| Formula | System | Functional | B-Cl distance (bond that the reaction forms) [Å] | B-Cl Mayer bond order (bond that the reaction forms) |
|---|---|---|---|---|
| ligand-exchange intermediate for ReCl₅(g) + BH₃(g) → ReHCl₄(g) + BH₂Cl(g) | spin multiplicity 3, containing both old and new bonds | ωB97X-D3(BJ) | 1.92 | 0.81 |